Task: estimate the HSE06 with spin-orbit coupling where it matters, at 300 K result for Ag2CdGeTeSe3 (P1) (carriers: holes).
Answer: hole density-of-states effective mass (HSE06) 0.52 m_e

Q: What does HSE06 with spin-orbit coupling where it matters, at 300 K give for ordered GeTe0.875S0.125 (R3m)?
A: The hole density-of-states effective mass (HSE06) is 1.03 m_e.

Task: estimate the HSE06 with spin-orbit coupling where it matters, at 300 K result for Ba2CdSe3 (Pnma).
Answer: hole density-of-states effective mass (HSE06) 0.87 m_e

Q: What does HSE06 with spin-orbit coupling where it matters, at 300 K give for HoInS2 (R-3m) (remark: without spin-orbit coupling)?
A: The hole density-of-states effective mass (HSE06) is 0.35 m_e.

Q: What does HSE06 with spin-orbit coupling where it matters, at 300 K give for SrSnS3 (Pnma)?
A: The hole density-of-states effective mass (HSE06) is 3.21 m_e.

Q: What does HSE06 with spin-orbit coupling where it matters, at 300 K give for PrInTe2 (R-3m) (remark: without spin-orbit coupling)?
A: The hole density-of-states effective mass (HSE06) is 0.15 m_e.

Task: estimate the HSE06 with spin-orbit coupling where it matters, at 300 K result for CdBeS2 (Pna2_1) (carriers: holes).
Answer: hole density-of-states effective mass (HSE06) 1.08 m_e

Task: estimate the HSE06 with spin-orbit coupling where it matters, at 300 K result for ordered Cd0.5Zn0.5Te (I-42d).
Answer: hole density-of-states effective mass (HSE06) 0.70 m_e